Calculated properties

Pd4NiPt4 (I4/mmm) by EAM (force field) → bulk modulus 263 GPa
Y4TaN5(110) slab (I4), 21.1 Å thick layer by r2SCAN+D3(BJ) → DOS within ~0.2 eV of EF 0.321 states/eV per atom
Na2LaTlI6 (R3) by HSE06 → calculated widest band gap in the vicinity of the Fermi level 3.901 eV, calculated gap between the highest occupied and lowest unoccupied levels 3.901 eV
body-centered tetragonal NbO2 (I4_1/a), neutral interstitial H atom (H_{i}), 48-atom supercell, O-rich conditions by SCAN+rVV10 (remark: doubtful: it includes the strain energy of another functional's geometry) → defect formation energy 0.93 eV
HfU3N4 (Pm-3m) by MACE-MPA-0 (machine-learned potential) → volume per atom 13.8 Å³ per atom
In6AlGa3P10 (Pm) by GFN1-xTB (tight binding) → volume per atom 24.5 Å³ per atom
HfTiCrSi2 (Cmmm) by r2SCAN → DOS within ~0.4 eV of EF 0.489 states/eV per atom, largest normal-mode wavenumber at the simulation cell's Brillouin-zone center 509.8 cm⁻¹
In3Al2AsSb4(100) slab (C2), 19.8 Å thick layer by mBEEF → calculated band-gap energy 0.97 eV
CaLa2HfO6 (P2_1/c), substitutional Ag on the Ca site (Ag_{Ca}), sublattice concentration 1/4 by SCAN+rVV10 → M_tot per cell 1 μB, largest local spin magnetic moment μ_spin 0.459 μB
CuSiO3 (Pmma), P substituting for Si, 12.5% P by r2SCAN+D3(BJ) (remark: not the ground state) → unit-cell parameter a 8.692 Å, cell parameter along the b axis 2.829 Å, lattice parameter c 4.595 Å, average distance from the dopant site to its 4 nearest neighbors 1.548 Å, change in average atomic volume 0.789 %
Ga6N5As (Cm), neutral interstitial O atom (O_{i}), 24-atom cell, μi = μi(pure element) by r2SCAN → defect formation energy -0.37 eV
Ta2O5 (Pmmn), substitutional Mn on the Ta site (Mn_{Ta}), 25% Mn doping by PBEsol → M_tot per cell 2 μB, largest local spin magnetic moment μ_spin 1.526 μB
Mg3BN3 (P4/mmm) by DD-PBE0 → calculated widest band gap in the vicinity of the Fermi level 1.641 eV, calculated gap between the highest occupied and lowest unoccupied levels 1.641 eV
Zr2PdAl3 (R-3m), V substituting for Zr, 1 in 8 by PBEsol → DOS within ~0.4 eV of EF 0.770 states/eV per atom, spin polarisation in the vicinity of the Fermi level -8.45 %, M_tot per cell 3.43 μB, largest local spin magnetic moment μ_spin 2.149 μB
Zr4RhGa (I422), neutral Rh-site vacancy (V_{Rh}), 24-atom cell, μi = μi(pure element) by SevenNet-0 (machine-learned potential) → defect formation energy 2.26 eV
PtGaS (P21), (100) surface, 11.0 Å film by HSE06 → electron affinity (EA) 4.87 eV